First-principles data

With r²SCAN+rVV10, we obtain for WVO4 (space group Pmn21) (remark: doubtful: it includes the strain energy of another functional's geometry) a formation energy of -2.4 eV/atom. Calculations on a neutral magnesium-on-zinc antisite (Mg_Zn) (site 1 of 2) in MgCdZnO3 (space group P2/m) (24-atom host supercell, chemical potentials taken from the elemental phases) with r2SCAN yield a formation energy of -2.8 eV. With HSE12s, we obtain for Li2BaSrBi2(11-20) (space group P-3m1) (7.4 Å thick) a calculated band gap of 0.9 eV. Calculations on CaB4 (space group Pnma) with WC (remark: doubtful: it includes the strain energy of another functional's geometry) yield a formation energy of -0.3 eV/atom. Calculations on In4Al3P6Sb (space group P1) with HSE06 yield a calculated widest gap near the Fermi level of 1.806 eV and a calculated gap between filled and empty levels of 1.806 eV. Calculations on chromium on the iridium site (Cr_Ir) (site 1 of 2) in TaIr (space group Pmma) (site fraction 1/12) with r2SCAN yield a lattice constant a of 13.69 Å, a lattice constant b of 2.903 Å, a lattice constant c of 4.786 Å, a mean distance from the doped site to its 12 nearest neighbours of 2.843 Å and a change in volume per atom of -0.058 %. With PBEsol, we obtain for LiCd2GaSe4 (space group I-42m) a formation energy of -0.7 eV/atom. With r2SCAN, we obtain for WMoCr(11-20) (space group P3m1) (6.5 Å thick) a mean distance to the nearest neighbour of 2.567 Å, a distance between the film's outermost nuclei of 4.320 Å and a shortest distance between two atoms of 2.524 Å. With HSEsol, we obtain for RuNi8 (space group I4/mmm) a magnetic moment of 1.0 μB/atom. With HSE12s, we obtain for Ag8Ga(110) (space group I4/mmm) (12.1 Å thick) (remark: doubtful: it includes the strain energy of another functional's geometry) a surface energy of 0.9 J/m2. With r2SCAN, we obtain for the (110) surface of Cs2NaTiCl6 (space group Fm-3m) (10.9 Å film) an ionization potential of 4.6 eV. Calculations on Mg5STeSe3 (space group Cm) with PET-MAD-S 1.6 (machine-learned potential) yield a volume of 27 Å³/atom. With HSE06, we obtain for LaScZn2 (space group P4/mmm) a density of states within about 0.2 eV of the Fermi level of 0.832 states/eV per atom and a mean Fermi velocity of 3.193 10⁵ m/s. Calculations on the (110) surface of AgCu3 (space group P4/mmm) (3.8 Å film) with HSE12 yield a work function of 4.5 eV. With PBEsol, we obtain for CrB-type VB(100) (space group Cmcm) (4.5 Å thick) a surface energy of 4.8 J/m2. With HISS, we obtain for Ti4Nb3(110) (space group I4/mmm) (11.5 Å thick) a density of states within about 0.2 eV of the Fermi level of 1.090 states/eV per atom. Calculations on Y2TeSe(11-20) (space group P6_3/mmc) (6.1 Å thick) with r2SCAN (remark: doubtful: it includes the strain energy of another functional's geometry) yield a surface energy of 0.9 J/m2. Calculations on tantalum on the vanadium site (Ta_V) in V3Cr4 (space group R-3) (site fraction 1/12) with HSE06 yield a substitution energy of 0.5 eV. With vdW-DF, we obtain for Nb2RuIr3 (space group P2/m) a density of states within about 0.4 eV of the Fermi level of 0.564 states/eV per atom. Calculations on Ta3W2Mo (space group Cmmm) with EAM (force field) yield a bulk modulus of 233 GPa. Calculations on oxygen on the fluorine site (O_F) (7-fold site) in SrAg6F8 (space group R-3) (site fraction 1/24) with PBEsol yield a net spin moment of the cell of 1 μB and a largest spin moment on one atom of 0.240 μB. With MN15-L, we obtain for Pt2Si3 (space group P63/mmc) a density of states within about 0.4 eV of the Fermi level of 0.235 states/eV per atom. With r²SCAN+SOC, we obtain for Sc4ZnPt7 (space group Imm2) (pair arrangement: intermediate) a density of states within about 0.4 eV of the Fermi level of 0.299 states/eV per atom. With PBEsol+DMFT, we obtain for zinc on the tungsten site (Zn_W) in D019 WCo3 (25% Zn-doped) a largest lasting moment of a d shell in the paramagnet of 0.402 μB and a largest instantaneous moment of a d shell of 1.478 μB.